DFT results

r2SCAN meta-GGA run on Ti6Ir7Al16 (No. 225), Pd incorporated on the Ir sublattice (site 1 of 2), 1 out of 7 finished: DOS near EF (about ±0.4 eV) = 0.432 states/eV per atom
HSE12s run on V4CuAgGa2 (Pm) (remark: doubtful) finished: mixing energy relative to V2CuGa and V2AgGa in the P21/m structure = 9.477 meV/atom
MACE-MPA-0 (machine-learned potential) run on MgRuNiGa (No. 216), (110) surface, 8.4 Å thick film finished: E_surf = 1.40 J/m^2
r2SCAN meta-GGA run on Li2ZnSnSe4 (No. 7), Te incorporated on the Se sublattice (site 2 of 4), 1 out of 16 finished: substitutional energy = 0.65 eV
r²SCAN+SOC run on Hg6SeTe5 (No. 3), As incorporated on the Te sublattice (site 1 of 3), 1 out of 10 finished: calculated width of the largest electronic gap close to EF = 0.696 eV, calculated gap between the highest occupied and lowest unoccupied levels = 0.000 eV
HSE06 hybrid DFT run on Pt4Ni3Ga (No. 139), (100) surface, 3.8 Å thick film (remark: doubtful: the cells may be in different spin or electronic states, so their differences needn't come from the stated change) finished: DOS near EF (about ±0.2 eV) = 0.271 states/eV per atom, spin polarisation of the electronic states near the Fermi level = -24.56 %, maximum spin magnetic moment on a single atom = 1.389 μ_B
DFT (PBEsol) run on Fe12CoGe3 (Pm-3m), As substituting for Ge, 1 in 6 finished: cell parameter a = 5.624 Å, average distance from the impurity site to the 8 nearest atoms = 2.411 Å, ΔV/V (per-atom volumes) = -0.105 %
r2SCAN meta-GGA run on hexagonal MnCoGe (P63/mmc), Pd substituting for Co, 1 in 12 finished: cell parameter a = 4.087 Å, lattice constant c = 5.369 Å, average distance from the impurity site to the 11 nearest atoms = 2.681 Å, ΔV/V (per-atom volumes) = 1.648 %
HSE12 run on PdHg (P213), (001) surface, 13.0 Å film (remark: doubtful: it includes the strain energy of another functional's geometry) finished: E_surf = 0.73 J/m^2
TM run on AgIn2SbTe2 (Cmc21) (remark: doubtful: it includes the strain energy of another functional's geometry) finished: E_f = -0.05 eV atom⁻¹
PET-MAD-S 1.6 (machine-learned potential) run on Cu2GaBSe3S (No. 6) finished: atomic volume = 18.6 Å^3/atom
r2SCAN meta-GGA run on CaLaCo4P4 (No. 123), (101) surface, 3.5 Å thick film finished: work function = 4.62 eV
DFT (PBEsol) run on Sc2IrRhPt2Zn2 (No. 115) finished: DOS near EF (about ±0.4 eV) = 0.377 states/eV per atom, mixing energy relative to ScRhPtZn and ScIrPtZn in the F-43m structure = -0.599 meV/atom
MVS run on ordered Ta7W0.5Mo0.5 (No. 123), neutral missing Ta atom (site 4 of 5), cell size N_atoms = 32 finished: DOS near EF (about ±0.4 eV) = 1.046 states/eV per atom
HSE06 hybrid DFT run on Hg2SnSiAs4 (I-4), Al substituting for Hg (site 2 of 2), 1 in 8 (remark: doubtful: it includes the strain energy of another functional's geometry) finished: substitutional energy = -0.10 eV
HSE06+D3(BJ) run on Ti2TeSe6 (No. 12) finished: calculated smallest valence-to-conduction band gap at the same k-point = 0.701 eV
r2SCAN meta-GGA run on RuAsSe (No. 14), (100) surface, 11.2 Å thick film finished: CBM depth below vacuum = 4.83 eV
HSE06 hybrid DFT run on Ti4Nb3 (I4/mmm), (110) surface, 9.2 Å film finished: DOS near EF (about ±0.2 eV) = 1.106 states/eV per atom
r²SCAN+D3(BJ) run on ordered Hf0.75Zr0.25Se3 (No. 8) finished: calculated band-gap energy = 0.56 eV
HSE06+D3(BJ) run on ZrSnSe4 (Cmc21), La substituting for Zr, 1 in 6 finished: calculated width of the largest electronic gap close to EF = 0.968 eV, calculated gap between the highest occupied and lowest unoccupied levels = 0.000 eV
PBEsol+DMFT run on Pd4Ni, (001) film, about 9 Å thick ({100} on the underlying cubic axes), with Li for the outermost Pd finished: calculated band-gap energy = 0.00 eV
PET-OMAD-S (machine-learned potential) run on Ca3AgIn2 (No. 123) finished: atomic volume = 26.3 Å^3/atom
r²SCAN+rVV10 run on Na3CrSiCO7 (P21/m) finished: atomic volume = 11.3 Å^3/atom
PET-MAD-S 1.6 (machine-learned potential) run on NbNi2Al (P63/mmc), Cd substituting for Al, 1 in 8 finished: substitutional energy = 1.96 eV
HSE06 hybrid DFT run on PdNiF2 (R-3m) (remark: doubtful: it includes the strain energy of another functional's geometry) finished: E_f = -1.27 eV atom⁻¹
MS-B86bl run on Hf5IrGa2 (Fmmm), neutral Xe interstitial, 32-atom cell, from the pure elements (remark: doubtful: it includes the strain energy of another functional's geometry) finished: ΔEf = 7.94 eV
DFT (PBEsol) run on PdV2Te6, W incorporated on the vanadium sublattice in a sheet, 1 out of 6 (remark: doubtful: the result may have an error that comes from the set-up or the analysis) finished: average distance from the impurity site to the 6 nearest atoms = 2.735 Å
optB88-vdW run on TiSnPt2S8 (No. 156), neutral native Sn interstitial, cell size N_atoms = 36 finished: calculated gap between the highest occupied and lowest unoccupied levels = 0.000 eV
DFT-LDA run on La6Ga2NO (No. 225), neutral native La interstitial, cell size N_atoms = 30 finished: DOS near EF (about ±0.4 eV) = 0.684 states/eV per atom
DFT (PBEsol) run on Ti4NbCo5 (No. 123), (101) surface, 11.4 Å thick film (remark: doubtful) finished: magnetic moment = 0.25 μB per atom
r²SCAN+D3(BJ) run on Zr3TaTe8 (No. 166), atomically thin sheet, number of layers: 2 (remark: doubtful) finished: DOS near EF (about ±0.2 eV) = 0.370 states/eV per atom
r2SCAN meta-GGA run on YRh5SnP2 (P4/mmm) finished: cell parameter a = 4.015 Å, lattice constant c = 8.594 Å